Simulation summary

[GGA-PBEsol] LiBC₅ in Amm2 (remark: doubtful: it includes the strain energy of another functional's geometry): formation energy per atom = -0.1 eV per atom
[SevenNet-0 (machine-learned potential)] SnSi3O8 in P2/m: formation energy per atom = -2.3 eV per atom
[SCAN] Li₂CdCl₄ in Fd3̄m (remark: doubtful: it includes the strain energy of another functional's geometry): formation energy per atom = -1.8 eV per atom
[GGA-PBEsol] Cd₂HgS₃ in Cmc2₁: formation energy per atom = -0.5 eV per atom